First-principles data

1. tetragonal Sr2RuSnO6 (space group P4/mmm, No. 123), at a pressure of 8 GPa: GGA-PBE (remark: not the ground state) length of lattice vector a 3.954 Å, unit-cell parameter c 8.061 Å, ρ_calc 6.468 g cm⁻³, mean nearest-neighbour distance 2.139 Å, shortest O–neighbor distance in the first coordination shell 1.977 Å, longest O–neighbour distance in the first coordination sphere 2.046 Å
2. HfSn2GeO8 (space group Cmm2), -3% uniaxial strain along [100]: DFT-LDA length of lattice vector a 6.381 Å, lattice parameter b 6.592 Å, unit-cell parameter c 6.325 Å, ρ_calc 7.696 g cm⁻³, mean nearest-neighbour distance 1.936 Å, shortest Ge–neighbor distance in the first coordination shell 1.848 Å
3. tetragonal HfTaCSi (space group P4/mmm, No. 123): GGA-PBE length of lattice vector a 3.476 Å, unit-cell parameter c 4.963 Å, ρ_calc 11.06 g cm⁻³, mean nearest-neighbour distance 2.458 Å
4. monoclinic ScGaN2 (space group Cm, No. 8), (001) plane strained biaxially by -1.5%: DFT-LDA length of lattice vector a 11.15 Å, lattice parameter b 3.303 Å, unit-cell parameter c 7.753 Å, ρ_calc 5.003 g cm⁻³, mean nearest-neighbour distance 1.958 Å, shortest Sc–neighbor distance in the first coordination shell 2.016 Å
5. tetragonal BaTiO2S (space group P4/mmm, No. 123): GGA-PBEsol length of lattice vector a 4.085 Å, unit-cell parameter c 4.760 Å, ρ_calc 5.211 g cm⁻³, mean nearest-neighbour distance 2.279 Å
6. monoclinic AlB4N5 (space group Cm, No. 8): rev-vdW-DF2 length of lattice vector a 9.836 Å, lattice parameter b 2.605 Å, unit-cell parameter c 8.253 Å, ρ_calc 2.518 g cm⁻³, mean nearest-neighbour distance 1.468 Å, conventional unit-cell parameter β 119.0 °
7. monoclinic MgCdZn2Te4 (space group Pm, No. 6), (001) plane strained biaxially by -1.5%: GGA-PBE length of lattice vector a 6.266 Å, lattice parameter b 4.426 Å, unit-cell parameter c 9.155 Å, ρ_calc 5.088 g cm⁻³, mean nearest-neighbour distance 2.703 Å, shortest Zn–neighbor distance in the first coordination shell 2.669 Å
8. PdPt3SiGe3 (space group Pm), +1.6% biaxial strain in the (010) plane: GGA-PBEsol length of lattice vector a 5.784 Å, lattice parameter b 3.572 Å, unit-cell parameter c 6.193 Å, ρ_calc 12.17 g cm⁻³, mean nearest-neighbour distance 2.482 Å, shortest Pd–neighbor distance in the first coordination shell 2.494 Å
9. orthorhombic InGa3PAs3 (space group Pmm2, No. 25), uniaxially strained by +3% along [010]: GGA-PBE length of lattice vector a 4.103 Å, lattice parameter b 8.442 Å, unit-cell parameter c 5.728 Å, ρ_calc 4.852 g cm⁻³, mean nearest-neighbour distance 2.484 Å, shortest In–neighbor distance in the first coordination shell 2.566 Å
10. orthorhombic PbSi3CGe3 (space group Pmm2, No. 25), (100) plane strained biaxially by +2%: GGA-PBEsol length of lattice vector a 3.565 Å, lattice parameter b 8.144 Å, unit-cell parameter c 5.505 Å, ρ_calc 5.417 g cm⁻³, mean nearest-neighbour distance 2.243 Å, shortest C–neighbor distance in the first coordination shell 1.958 Å
11. tetragonal Zr2N (space group P42/mnm, No. 136), (001) plane strained biaxially by -3%: GGA-PBEsol length of lattice vector a 5.210 Å, unit-cell parameter c 3.338 Å, ρ_calc 7.201 g cm⁻³, mean nearest-neighbour distance 2.175 Å, shortest N–neighbor distance in the first coordination shell 2.175 Å, longest N–neighbour distance in the first coordination sphere 2.250 Å
12. LaFeO3 (space group Pm-3m): GGA-PBEsol length of lattice vector a 3.807 Å, ρ_calc 7.304 g cm⁻³, mean nearest-neighbour distance 2.061 Å, shortest distance between iron and a neighbouring atom 1.904 Å [lab value: LaFeO3 (orthorhombic perovskite, Pbnm setting, Pnma): density 6.656 g/cm³ (X-ray density)]
13. MnFePt2Ni4 (space group C2/m), +1.5% uniaxial strain along [001]: GGA-PBE length of lattice vector a 8.978 Å, lattice parameter b 5.315 Å, unit-cell parameter c 5.292 Å, ρ_calc 11.97 g cm⁻³, mean nearest-neighbour distance 2.608 Å, shortest Fe–neighbor distance in the first coordination shell 2.608 Å
14. rhombohedral KScO2 (space group R-3m, No. 166), (0001) plane strained biaxially by +1.6%: GGA-PBE length of lattice vector a 3.300 Å, unit-cell parameter c 18.36 Å, ρ_calc 3.337 g cm⁻³, mean nearest-neighbour distance 2.329 Å, shortest K–neighbor distance in the first coordination shell 2.749 Å, longest K–neighbour distance in the first coordination sphere 2.749 Å [lab value: unstrained KScO2 (α-NaFeO2 type, R-3m): a = 3.22, c = 18.3 Å (powder), density 3.46 g/cm³ (powder)]
15. hexagonal WMoS2Te2 (space group P-6m2, No. 187): rev-vdW-DF2 length of lattice vector a 3.344 Å, unit-cell parameter c 13.20 Å, ρ_calc 7.782 g cm⁻³, mean nearest-neighbour distance 2.583 Å, shortest W–neighbor distance in the first coordination shell 2.714 Å, longest W–neighbour distance in the first coordination sphere 2.714 Å
16. tetragonal Ba2TiSnO6 (space group P4mm, No. 99), (001) plane strained biaxially by -1%: GGA-PBE length of lattice vector a 5.715 Å, unit-cell parameter c 4.238 Å, ρ_calc 6.445 g cm⁻³, mean nearest-neighbour distance 2.144 Å, shortest Ti–neighbor distance in the first coordination shell 1.814 Å, longest Ti–neighbour distance in the first coordination sphere 1.980 Å